Calculated properties

A free-standing (10-10) nanofilm (thickness 1.19 nm) of Re (No. 194) (10 atomic layers, both surfaces Re-terminated and cleaved 0.80 Å above the next layer, T = 300 K, transport along [0001]) was studied in RPBE on rescaled r2SCAN geometries (remark: not checked against measurements), where its G<sub>ball</sub>/W (ΔE<sub>F</sub> = -0.2 eV) equals 17.1 G₀/nm, its G<sub>ball</sub>/W (ΔE<sub>F</sub> = -0.1 eV) equals 17.4 G₀/nm, its G<sub>ball</sub>/W (ΔE<sub>F</sub> = +0.1 eV) equals 15.6 G₀/nm and its G<sub>ball</sub>/W (ΔE<sub>F</sub> = +0.2 eV) equals 15.7 G₀/nm.

Within PBEsol on rescaled r2SCAN geometries, a free-standing (10-10) nanofilm (thickness 1.17 nm) of Al<sub>3</sub>Pd<sub>2</sub> (No. 164) (thickness 10 atomic layers, two Al-terminated surfaces, T = 300 K, I ∥ [0001]) (remark: not checked against measurements) is found to have a ballistic conductance normalised to width of 5.21 G₀/nm, a conductance per unit cross-section in the ballistic limit of 0.346 ×10¹⁵ S/m², an area-normalized ballistic conductance relative to bulk of 0.752 and a ratio of electrical conductivity to that of the bulk for a common constant relaxation time of 0.600.

A free-standing (0001) nanofilm (thickness 1.28 nm) of WC (No. 187) (9 atomic layers, W-terminated on both sides, ordered Cl adlayer of 6.8 atoms/nm² on the top surface, T = 300 K, transport along [11-20]) was studied in PBEsol on rescaled r2SCAN geometries (remark: not checked against measurements; the adsorbed atoms are so close that they probably repel and overlap), where its ballistic conductance normalised to width equals 6.04 G₀/nm, its conductance per unit cross-section in the ballistic limit equals 0.368 ×10¹⁵ S/m², its area-normalized ballistic conductance relative to bulk equals 1.21, its ratio of electrical conductivity to that of the bulk for a common constant relaxation time equals 0.993 and its ballistic conductance relative to the clean film along the same crystal direction equals 0.864.

A free-standing (100) nanofilm (thickness 0.52 nm) of Ni (No. 225) (conduction along [001] at 300 K, 3 atomic planes thick) was studied in RPBE on rescaled PBEsol geometries (remark: not checked against measurements), where its ballistic conductance normalised to width equals 11.2 G₀/nm, its conductance per unit cross-section in the ballistic limit equals 1.63 ×10¹⁵ S/m², its area-normalized ballistic conductance relative to bulk equals 0.924, its ratio of electrical conductivity to that of the bulk for a common constant relaxation time equals 0.963 and its G↑/(G↑ + G↓) in the ballistic limit (↑ = majority spin) equals 31 %.

Within PBEsol + non-self-consistent spin-orbit coupling on rescaled r2SCAN geometries, a free-standing 1.48 nm thick (110) film of OsAl (Pm-3m) (7 atomic layers, 300 K, current along [001]) (remark: not checked against measurements) is found to have a G<sub>ball</sub>/W (ΔE<sub>F</sub> = -0.2 eV) of 20.4 G₀/nm, a G<sub>ball</sub>/W (ΔE<sub>F</sub> = -0.1 eV) of 20.6 G₀/nm, a G<sub>ball</sub>/W (ΔE<sub>F</sub> = +0.1 eV) of 19.2 G₀/nm and a G<sub>ball</sub>/W (ΔE<sub>F</sub> = +0.2 eV) of 16.9 G₀/nm.

A free-standing (110) nanofilm (thickness 1.11 nm) of TaC (No. 225) (conduction along [001] at 300 K, 7 atomic planes thick) was studied in RPBE on rescaled r2SCAN geometries (remark: not checked against measurements), where its ballistic conductance normalised to width equals 10.2 G₀/nm, its conductance per unit cross-section in the ballistic limit equals 0.713 ×10¹⁵ S/m², its area-normalized ballistic conductance relative to bulk equals 0.767 and its ratio of electrical conductivity to that of the bulk for a common constant relaxation time equals 0.465.

Within PBEsol + non-self-consistent spin-orbit coupling on rescaled r2SCAN geometries, a free-standing (001) nanofilm (thickness 1.94 nm) of ZrAl<sub>3</sub> (No. 139) (D0₂₃ structure, 13 atomic layers, Al-terminated on both faces with the cut 2.14 Å above the next Al/Zr layer, 300 K, current along [010]) (remark: not checked against measurements) is found to have a G<sub>ball</sub>/W (ΔE<sub>F</sub> = -0.2 eV) of 9.83 G₀/nm, a G<sub>ball</sub>/W (ΔE<sub>F</sub> = -0.1 eV) of 11.4 G₀/nm, a G<sub>ball</sub>/W (ΔE<sub>F</sub> = +0.1 eV) of 13.4 G₀/nm and a G<sub>ball</sub>/W (ΔE<sub>F</sub> = +0.2 eV) of 13.3 G₀/nm.

Within RPBE on rescaled r2SCAN geometries, a free-standing 2.86 nm thick (001) film of Ru2Al3 (I4/mmm) (20 atomic layers, both faces Al-terminated and cut 1.26 Å above the next Ru layer, 300 K, current along [110]) (remark: not checked against measurements) is found to have a ballistic conductance normalised to width of 18.0 G₀/nm, a conductance per unit cross-section in the ballistic limit of 0.482 ×10¹⁵ S/m², an area-normalized ballistic conductance relative to bulk of 0.961 and a ratio of electrical conductivity to that of the bulk for a common constant relaxation time of 1.01.

Within PBEsol + non-self-consistent spin-orbit coupling on rescaled r2SCAN geometries, a free-standing 1.76 nm thick (0001) film of NbSi2 (P6222) (8 atomic layers, 300 K, current along [10-10]) (remark: not checked against measurements) is found to have a G<sub>ball</sub>/W (ΔE<sub>F</sub> = -0.2 eV) of 8.68 G₀/nm, a G<sub>ball</sub>/W (ΔE<sub>F</sub> = -0.1 eV) of 8.69 G₀/nm, a G<sub>ball</sub>/W (ΔE<sub>F</sub> = +0.1 eV) of 9.04 G₀/nm and a G<sub>ball</sub>/W (ΔE<sub>F</sub> = +0.2 eV) of 8.93 G₀/nm.

Within PBEsol on rescaled r2SCAN geometries, a free-standing (11-20) nanofilm (thickness 0.8 nm) of Al<sub>3</sub>Ni<sub>2</sub> (No. 164) (conduction along [0001] at 300 K, 4 atomic planes thick) (remark: not checked against measurements) is found to have a ballistic conductance normalised to width of 6.63 G₀/nm, a conductance per unit cross-section in the ballistic limit of 0.642 ×10¹⁵ S/m², an area-normalized ballistic conductance relative to bulk of 1.39 and a ratio of electrical conductivity to that of the bulk for a common constant relaxation time of 1.19.

A free-standing (0001) nanofilm (thickness 1.3 nm) of TaN (No. 187) (9 atomic layers, Ta-terminated on both sides, ordered Cl adlayer of 6.7 atoms/nm² on the top surface, T = 300 K, transport along [11-20]) was studied in PBEsol on rescaled r2SCAN geometries (remark: not checked against measurements; a slightly lower magnetic state may exist; the adsorbed atoms are so close that they probably repel and overlap), where its ballistic conductance normalised to width equals 4.76 G₀/nm, its conductance per unit cross-section in the ballistic limit equals 0.286 ×10¹⁵ S/m², its area-normalized ballistic conductance relative to bulk equals 6.15 and its ratio of electrical conductivity to that of the bulk for a common constant relaxation time equals 5.32.

A free-standing (001) nanofilm (thickness 2.98 nm) of TiSi<sub>2</sub> (No. 70) (a < b < c setting, 14 atomic layers thick, ordered F adlayer on the top surface at 5.1 atoms/nm², T = 300 K, transport along [1-10]) was studied in DFT (r2SCAN) (remark: not checked against measurements), where its ballistic conductance normalised to width equals 17.6 G₀/nm, its conductance per unit cross-section in the ballistic limit equals 0.458 ×10¹⁵ S/m², its area-normalized ballistic conductance relative to bulk equals 0.737, its ratio of electrical conductivity to that of the bulk for a common constant relaxation time equals 0.561 and its ballistic conductance relative to the clean film along the same crystal direction equals 0.977.